mu-Nb6Co7 (R-3m) by DFT-r2SCAN => magnetic moment 0.8 μB per atom
Pt₃Fe₂Ni₂ (Imm2, #44), external pressure of 15 GPa by DFT-HSE06 => magnetic moment 1.3 μB per atom